Formula, Space group, System, Functional, Electron affinity [eV]
nickel tin oxide NiSnO3, R3c, "(11-20) surface, O-terminated, with 2 O beneath, from the bulk band edges", r2SCAN+U, 5.57